DFT results

Task: estimate the hybrid DFT (HSE06) result for Ti4PAsBiSb in P2/m (+1.5% biaxial strain in the (001) plane).
Answer: density of states within about 0.2 eV of the Fermi level 0.401 states/eV per atom, energy relative to the unstrained cell 4.570 meV/atom and mean in-plane stress, positive in tension 2.637 GPa

Q: What does DFT (r2SCAN) give for LaBaO in P4/nmm?
A: The formation energy is -1.99 eV/atom.

Task: estimate the DFT (r2SCAN) result for Hg4CdSSe4 in Imm2.
Answer: formation energy -0.35 eV/atom

Q: What does hybrid DFT (HSE06) give for VYOSe2 in C2/m (pressure: 5 GPa)?
A: The volume is 17.1 Å³/atom.

Q: What does SG4 give for Ta4P4TeSe3 in C2?
A: The density of states within about 0.4 eV of the Fermi level is 0.439 states/eV per atom and the energy of mixing from TaPSe and TaPTe in the Immm structure is 17.33 meV/atom.

Q: What does DFT (r2SCAN) give for Au3AgZn4 in R-3m (+2.25% shear strain between [0001] and [11-20]) (remark: without LO-TO splitting)?
A: The highest zone-center phonon is 159 cm-1.

Task: estimate the HISS result for WVO5 in Amm2.
Answer: magnetic moment 0.14 μB/atom

Task: estimate the DFT (r2SCAN) result for AlGaHf4N2 in P-6m2 (in the Ti4GaAlN2 lattice).
Answer: resistivity from phonons at 300 K (in the basal plane) 15.41 μΩ cm, resistivity from phonons at 300 K (along c) 23.17 μΩ cm, electron-phonon coupling constant λ 0.323 and electrons' mean free path at 300 K 9.234 nm